Calculated properties

Al substituting for Si (4-fold site) in RuPdSi4 (R-3m) (25% Al) was studied in DFT-LDA, where its electronic density of states near the Fermi level (within about 0.4 eV) equals 0.499 states/eV per atom. Within rev-vdW-DF2, a substitutional antimony impurity at the silicon site in tetragonal CaCu$_6$Si$_2$ (P4/mmm) (1-in-8 replacement) is found to have an electronic density of states near the Fermi level (within about 0.4 eV) of 0.288 states/eV per atom. Within HISS, tetragonal AgPd$_2$Te$_4$ (I4$_1$/amd) is found to have an electronic density of states near the Fermi level (within about 0.4 eV) of 0.435 states/eV per atom. A substitutional bromine impurity at the sulfur site in cubic AsPdS (P2$_1$3) (1-in-8 replacement) was studied in r²SCAN+SOC, where its electronic density of states near the Fermi level (within about 0.4 eV) equals 0.376 states/eV per atom. Within SOGGA, a substitutional lead impurity at the aluminum site (next to 3 Ag, 6 Al and 3 Cu) in rhombohedral Ag$_2$Al$_4$Cu (R3m) (1-in-16 replacement) is found to have an electronic density of states near the Fermi level (within about 0.4 eV) of 0.341 states/eV per atom. Within r2SCAN meta-GGA, tetragonal Si$_4$VW (P4/mmm) is found to have an electronic density of states near the Fermi level (within about 0.4 eV) of 0.288 states/eV per atom. Within DFT-LDA, a substitutional nickel impurity at the iridium site in B2 AlIr (Pm$\bar{3}$m) (1-in-16 replacement) (remark: doubtful) is found to have an electronic density of states near the Fermi level (within about 0.4 eV) of 0.299 states/eV per atom. Within HSE06 hybrid DFT, trigonal BaSi2 (P-3m1) is found to have an electronic density of states near the Fermi level (within about 0.4 eV) of 0.218 states/eV per atom.